Simulation summary

Within r2SCAN ΔSCF on r2SCAN+rVV10 geometries, a surface Ni atom (bonded to 4 Si, and to As of the adsorbate; 0.1 Å above the adsorbate-free surface's top heavy atom) beside reacted AsH3 (split into AsH (on Ni and Si) and 2 × H (on Si)) on bare NiSi(010), in the setting Pnma, whose b is the shortest axis (coverage 0.89 per nm²) (remark: its lab check passed, but had no case like this; the thin slab distorts; the surface is metastable, as it has a lower form; its calibration, in a metal, may not carry over; other products may be lower) is found to have a core-level Ni 2p3/2 binding energy (from the Fermi level, calibrated to one measured line) of 853.09 eV.
Within r2SCAN ΔSCF on r2SCAN+rVV10 geometries, a surface Ni atom (bonded to 6 Al and 3 Ni, and to C and Ni of the adsorbate; level with the adsorbate-free surface's top heavy atom; one of 2 alike) beside intact adsorbed Ni(CO)4 on bare NiAl(110) (coverage 1.08 per nm²) (remark: its lab check passed, but had no case like this; partly dissociated, with a bond stretched by over 18%; at best metastable, as a reacted form is lower) is found to have a core-level Ni 2p3/2 binding energy (from the Fermi level, calibrated to one measured line) of 853.70 eV, a core-level Ni 2p3/2 binding-energy shift (relative to the substrate's own line) of 0.83 eV, an initial-state part of the Ni 2p3/2 shift (relative to the substrate's own line) of 0.76 eV and a final-state (screening) part of the Ni 2p3/2 shift (relative to the substrate's own line) of 0.07 eV.